Calculated properties

rutile-type ruthenium oxide, ε_biax = +1% in the (110) plane, all other strains zero by r2SCAN (remark: doubtful) => total energy per atom referenced to zero strain 4.472 meV/atom
Co3Ni in P6_3/mmc, no. 194, ε_[1-100] = -0.8%, uniaxial by PBEsol+SOC => DOS within ~0.2 eV of EF 0.680 states/eV per atom, highest spin moment of any atom 1.612 μ_B, maximum absolute local orbital moment 0.066 μ_B
Ag16CoRu in C2/m, no. 12 by HSE06 => net magnetization 0.21 Bohr magnetons per atom
In7Pb5 in Pmm2, no. 25, under biaxial strain of +2.25% in the (001) plane by HISS => computed bandgap 0.00 eV